Simulation summary

slab model of the monoclinic ZrO₂ (111) surface (P21/c, free-standing, 6 cation layers), Zr-site Sr doping in the second metal layer, 1 Sr and 1 vacant O site per 49 Å² of film, uncapped by LDA on r2SCAN+rVV10 geometries (remark: not checked against measurements; includes a lasting rearrangement of the host) => solution energy (taking up rock-salt SrO and giving off monoclinic ZrO2) 0.285 eV per Sr, change on doping in the vacuum-level step (face near the dopants minus far face) -0.47 eV